Calculated properties

r²SCAN predicts that PtAg in P-3m1 has an average volume per atom of 16.1 A^3/atom.
DFT-LDA gives Zn3PbTeS3 in Pm, no. 6 an average volume per atom of 22.7 A^3/atom.